{"compound": "monoclinic Al7GaN8", "space_group": "Cm", "system": "Ar interstitial (Ar_i), ordered alloy", "method": "r2SCAN with HSE06 band edges", "remark": "the carriers may be the host's own; a lower state may be missing", "zero phonon line (electron capture at charge +1) [eV]": 3.80, "relaxation energy (electron capture at charge +1) [eV]": 1.06, "mean phonon energy (electron capture at charge +1) [meV]": 80, "lower bound on the Huang Rhys factor (electron capture at charge +1)": 13.1, "classical barrier to nonradiative capture (electron capture at charge +1) [eV]": 1.79, "emission width at 300 K (electron capture at charge +1) [eV]": 0.72}
{"compound": "In0.5Ga0.5As(110) (clean surface)", "system": "O atom (bonded to Mo) of intact adsorbed MoO2Cl2, adsorption density 0.69 nm⁻²", "method": "HSE06 ΔSCF on r2SCAN+rVV10 geometries", "remark": "not checked against measurements; the alloy is an ordered stand-in; less sure, as electrons probably drifted into a level that the hole pulls down", "core-level O 1s binding-energy shift (relative to O bonded to Mo in gaseous MoO2Cl2) [eV]": -2.67}
{"compound": "O vacancy with one H inside, in amorphous InGaSnZnO of composition In:Ga:Sn:Zn = 2:1:1:2", "system": "site-averaged", "method": "HISS + transition-state theory with r2SCAN prefactors", "remark": "a learned potential made the glass; not checked against measurements", "log10 of the lowest-barrier hop's rate per second (charge +1, H moves among the metals, at 100 °C)": -8.0, "log10 of the lowest-barrier hop's rate per second (charge +1, H moves among the metals, at 250 °C)": -1.8, "log10 of the lowest-barrier hop's rate per second (charge +1, H moves among the metals, at 400 °C)": 1.7}
{"compound": "the reaction Al(CH3CH(CH2)CH3)3* → Al(CH3CH(CH2)CH3)2* + CH3CH(CH2)CH3* on Al/Ni-terminated NiAl(110) precovered with 2.4 Me-amd per nm²", "system": "1.64 nm² cell, Me-amd: N,N'-dimethylacetamidinate", "method": "harmonic transition-state theory on rev-vdW-DF2", "remark": "this method missed its lab check on clean surfaces' barriers; the layer rearranges into a higher form than its reference, and a lower one may exist; any barrier to entering the layer is left out; may be too fast, as any rise to the separated fragments isn't counted", "log10 of the reaction probability per collision from the gas (300 °C, if the layer doesn't block it)": -9.8}